Crystal & Space group & Case & Theory & Substitution energy E_sub [eV] \\
\hline
orthorhombic Ca2SnSe4 & Pbam, #55 & Br_Se (next to 4 Ca and 1 Sn), on 1 of 16 sublattice sites & PBEsol & -0.81 \\